{"compound": "BaMg2AsBi", "space_group": "Cm", "method": "GGA-PBEsol", "atomic volume [Å³/atom]": 29.8}
{"compound": "La₂RuNi₃", "space_group": "R3̄m", "method": "r²SCAN", "density of states N(E) averaged over approximately EF ± 0.4 eV [states/eV per atom]": 0.757}
{"compound": "Ta₂MoO₆(001) surface", "space_group": "P4₂/mnm", "system": "film thickness 17.0 Å", "method": "HSE12s+SOC", "remark": "doubtful: the cell isn't fully relaxed", "surface energy per unit area [J/m2]": 2.54}
{"compound": "La₃In₄Ge", "space_group": "I4/mcm", "system": "neutral In-on-La antisite defect (10-fold site), 32-atom supercell, referenced to the pure elements", "method": "PET-OMAD-S (machine-learned potential)", "E_form [eV]": 1.54}
{"compound": "Na", "space_group": "Im-3m", "system": "Zr substituting for Na, 1 in 32", "method": "r2SCAN+SOC", "remark": "doubtful", "substitution energy E_sub [eV]": 3.36}
{"compound": "Ti₅NbZn₆", "space_group": "Immm", "method": "HSE", "theoretical Eg [eV]": 0.00}
{"compound": "Mg3Y3IrPt2", "space_group": "P-62m", "system": "(10-10) surface, 18.9 Å film", "method": "r2SCAN+D3(BJ)", "workfunction [eV]": 3.11}
{"compound": "ZrTiSi", "space_group": "I4/mmm", "method": "HSE12s", "theoretical Eg [eV]": 0.00}